Calculated properties

1. SrBrI (P4/nmm): r2SCAN+D3(BJ) (remark: without LO-TO splitting) top optical phonon 152 cm-1
2. Sr₂AlO₃H (I4mm), at 6 GPa: GGA-PBEsol lowest optical phonon at the zone centre (negative if imaginary) 140.6 cm⁻¹, mean electronic relative permittivity 3.932, long-wavelength refractive index (mean over directions) 1.983, birefringence (extraordinary less ordinary index) 0.034
3. RuWCN (Amm2): SevenNet-0 (machine-learned potential) volume 11 Å³/atom
4. lithium hexafluorostannate (P-31m): r²SCAN volume 11 Å³/atom
5. Ba₂AuInO₄ (barium gold indium oxide) (P4/mmm): SCAN (remark: doubtful: it includes the strain energy of another functional's geometry) energy of formation -2.2 eV/atom
6. SnGe₂Pb₂ (Cm): r²SCAN lowest optical phonon at the zone centre (negative if imaginary) 14.82 cm⁻¹
7. InGa₂AlN₂P₂ (Pm): r²SCAN volume 16 Å³/atom
8. alpha-stannous sulfide (Pnma), -0.75% uniaxial strain along [010]: B3PW91 calculated band gap 1.9 eV; vs expt.: unstrained SnS (orthorhombic, Pnma): band gap = 1.09 eV (300 K, direct)